Within GGA-PBE, MoGeSi in Cmmm (-1.2% uniaxial strain along [001]) is found to have a volume of 14.4 Å³ per atom.